Within r²SCAN+rVV10, Ba2MgPd4Bi3 in P-4m2 is found to have a shortest Mg–Pd distance of 2.74 Å, a shortest Pd–Bi distance of 2.74 Å and a shortest Ba–Pd distance of 3.56 Å.